Calculated properties

crystal  system  method  remark  QTAIM charge of the Al atom [e]  total Bader charge of the ligands [e]  outward displacement of the Al atom [Å]  shortest bond distance from the Al atom to the surface [Å]  number of surface bonds retained by the Al atom
amorphous AlF3  top Al atom (originally bonded to 5 F) carrying 2 py (py = pyridine), 1.39 nm² cell  r2SCAN+rVV10  a state may be metastable; one site of one small amorphous model  2.62  0.14  0.04  1.77  4